According to r2SCAN meta-GGA, the (10-10) face of Ca2Pd [P-62m] (film thickness 20.5 Å) has an E_vac − E_F of 2.7 eV.
According to DFT-LDA, the (100) face of MgZn2Al2 [I4/mmm] (film thickness 7.7 Å) (remark: doubtful) has an E_vac − E_F of 4.2 eV.
At the GGA-PBEsol level, the (110) face of W3RuIr2 [P4/mmm] (film thickness 7.8 Å) shows an E_vac − E_F of 4.9 eV.
According to r2SCAN meta-GGA, the (100) face of Pt7Ag5 [P2/m] (film thickness 17.8 Å) has an E_vac − E_F of 5.2 eV.